DFT results

Compound & Symmetry & Functional & Magnetic moment per atom [Bohr magnetons per atom] \\
\hline
SnSe & Pnma & HSE06+D3 & 0.00 \\